{"formula": "Li2NbOsO6", "sg": "R3", "xc": "GGA-PBEsol", "theoretical band gap [eV]": 0.00}
{"formula": "GeS", "sg": "Fm-3m", "case": "on the lattice of GeSe", "xc": "GGA-PBEsol", "remark": "doubtful: the gap is so narrow that the bands may be crossed or inverted", "theoretical band gap [eV]": 0.05, "experimental value": "unstrained GeS (orthorhombic distorted rocksalt, Pnma): band gap = 1.7 eV"}
{"formula": "MnCl2", "sg": "C2/m", "xc": "r²SCAN+rVV10", "theoretical band gap [eV]": 3.03}
{"formula": "cubic LiI", "case": "at 4 GPa", "xc": "r²SCAN+SOC", "theoretical band gap [eV]": 4.64, "experimental value": "LiI (NaCl structure, Fm-3m) at ambient pressure: band gap = 6.1 eV"}
{"formula": "MgGe3Zn2O6", "sg": "P3m1", "xc": "r2SCAN meta-GGA", "theoretical band gap [eV]": 0.62}
{"formula": "TaTiSi2", "sg": "Cmmm", "case": "+1.6% biaxial strain in the (010) plane", "xc": "GGA-PBE", "theoretical band gap [eV]": 0.00}
{"formula": "LiF", "case": "-1% uniaxial deformation along [001]", "xc": "GW (G₀W₀@PBE)", "theoretical band gap [eV]": 13.32, "experimental value": "unstrained LiF (NaCl structure, Fm-3m): band gap = 13.6 eV"}
{"formula": "ScAlGa2N4", "sg": "Pm", "xc": "GGA-PBEsol", "theoretical band gap [eV]": 2.63}
{"formula": "CSi9", "sg": "I-4", "case": "[100]–[001] shear strain: +1.5%", "xc": "HSE03", "theoretical band gap [eV]": 1.12}
{"formula": "wurtzite MgTe", "xc": "GLLB-SC", "theoretical band gap [eV]": 4.43, "experimental value": "band gap = 3.49 eV (β, wurtzite, direct)"}
{"formula": "CuPt-ordered In2PAs", "sg": "R3m", "xc": "HSE06 hybrid DFT", "theoretical band gap [eV]": 0.81}
{"formula": "LaSc2S4I", "sg": "P4/mmm", "xc": "GGA-PBEsol", "theoretical band gap [eV]": 0.69}